First-principles data

In-Ga-Zn oxide (amorphous, 3:1:1 metal atomic ratio), O atom (neighbours Ga at 1.83 Å (which has 4 O), In at 2.09 Å (6 O), In at 2.27 Å (6 O); 2.55 Å from the defect) at an O vacancy with one H 2.1 Å away (charge -1; as H on metal; the missing O was bonded to 1 In and 3 Zn; the metals nearest to the vacant site are Zn at 1.6 Å, Zn at 1.9 Å, In at 2.0 Å, Zn at 2.7 Å and Zn at 3.3 Å) by HSE06 on r2SCAN geometries (remark: such values missed their lab check; a learned potential made the glass; it may ionize in a larger cell; metals trap two of the electrons, and in HSE06 such forms are almost never as stable as charge +1) => electric quadrupole coupling constant C_Q of the O-17 nucleus 3.68 MHz, EFG asymmetry parameter η 0.84